DFT results

compound & case & method & remark & shortest Sn-S distance (Sn with 5 neighbors) [Å] & longest Sn-S distance (Sn with 5 neighbors) [Å] & shortest Si-S distance (Si with 4 neighbors) [Å] & longest Si-S distance (Si with 4 neighbors) [Å] \\
\hline
monolayer of SnS-type SnSiS$_{2}$ whose upper sublayer holds Si and S and whose lower sublayer holds Sn and S & uniform polarization switching, lattice not relaxed, at the highest-energy point of the path & r²SCAN+rVV10 & not checked against measurements & 2.50 & 3.30 & 2.22 & 3.43 \\